formula  symmetry  system  method  remark  result
Co1 Mn3  Pmmm  -  DFT-PBEsol  doubtful  density of electronic states g(E) within roughly 0.2 eV on either side of the Fermi level 1.235 states/eV per atom; average band velocity magnitude at EF 2.740 10⁵ m/s; spin polarization around the Fermi energy 23.88 %; maximum site-projected spin moment 1.406 μ_B
Al1 Ge2 La1 Pt1  I4mm  constrained to the LaPtGe2Si lattice  OFR2  -  density of electronic states g(E) within roughly 0.2 eV on either side of the Fermi level 0.379 states/eV per atom
LaTiPd2  P4/mmm  -  DFT (LDA)  -  density of electronic states g(E) within roughly 0.2 eV on either side of the Fermi level 0.920 states/eV per atom; average band velocity magnitude at EF 3.593 10⁵ m/s
C1 Cr1  Cmcm  constrained to the CrB lattice  PBEsol+SOC  -  density of electronic states g(E) within roughly 0.2 eV on either side of the Fermi level 0.765 states/eV per atom
Pd2 Pt1 Sc1  P4/mmm  -  r²SCAN+SOC  -  density of electronic states g(E) within roughly 0.2 eV on either side of the Fermi level 0.665 states/eV per atom; average band velocity magnitude at EF 3.843 10⁵ m/s
O1 Zr2  P-3m1  -  DFT-PBEsol  -  density of electronic states g(E) within roughly 0.2 eV on either side of the Fermi level 0.332 states/eV per atom; average band velocity magnitude at EF 4.789 10⁵ m/s; free-carrier plasma energy averaged over all directions 3.868 eV; unscreened plasma energy in the basal plane 3.216 eV; ωp ∥ c 4.920 eV; product of resistivity and electron mean free path, averaged over directions 17.91 10⁻¹⁶ Ω m²
cubic V3Si  -  uniaxial [111] strain of -0.8%  DFT-r2SCAN  -  density of electronic states g(E) within roughly 0.2 eV on either side of the Fermi level 1.438 states/eV per atom; strain energy 0.278 meV per atom; uniaxial stress (+ tensile, − compressive) -1.197 GPa
famatinite Cu3SbS4  I-42m  +2.4% biaxial strain in (100), no Poisson relaxation  DFT-r2SCAN  -  density of electronic states g(E) within roughly 0.2 eV on either side of the Fermi level 0.196 states/eV per atom; strain energy 10.93 meV per atom; mean in-plane stress σ∥ (positive = tensile) 3.548 GPa
L12 TaRh3  -  uniaxial [001] strain of +1.2%  DFT-PBEsol  -  density of electronic states g(E) within roughly 0.2 eV on either side of the Fermi level 0.524 states/eV per atom; average band velocity magnitude at EF 5.329 10⁵ m/s; strain energy 2.181 meV per atom; uniaxial stress (+ tensile, − compressive) 4.072 GPa
Hf2 Se4 Te2 Zr1  P3m1  constrained to the ZrPt2Se4Te2 lattice  TM  -  density of electronic states g(E) within roughly 0.2 eV on either side of the Fermi level 0.215 states/eV per atom
Nb2C  P-3m1  +0.8% biaxial strain in the (10-10) plane  DFT-r2SCAN  -  density of electronic states g(E) within roughly 0.2 eV on either side of the Fermi level 0.326 states/eV per atom; average band velocity magnitude at EF 3.376 10⁵ m/s; strain energy 2.411 meV per atom; mean in-plane stress σ∥ (positive = tensile) 3.350 GPa
Au6LiAg  Cmmm  -  r²SCAN+D3(BJ)-ATM  -  density of electronic states g(E) within roughly 0.2 eV on either side of the Fermi level 0.272 states/eV per atom
Pd1 Sn1 Ti6  Pm-3  -  LAK  doubtful: the average over energy may be far from the value at the Fermi level itself, and can even change the other way  density of electronic states g(E) within roughly 0.2 eV on either side of the Fermi level 0.998 states/eV per atom
1T-TaS2  -  -  rVV10  -  density of electronic states g(E) within roughly 0.2 eV on either side of the Fermi level 0.548 states/eV per atom; average band velocity magnitude at EF 4.899 10⁵ m/s
V2IrC  R3m  +1% uniaxial strain along [11-20], other dimensions held  DFT-r2SCAN  -  density of electronic states g(E) within roughly 0.2 eV on either side of the Fermi level 0.513 states/eV per atom; average band velocity magnitude at EF 3.138 10⁵ m/s; strain energy 1.868 meV per atom; uniaxial stress (+ tensile, − compressive) 4.933 GPa
B19 MoIr  -  -  MS1  -  density of electronic states g(E) within roughly 0.2 eV on either side of the Fermi level 0.650 states/eV per atom; average band velocity magnitude at EF 5.584 10⁵ m/s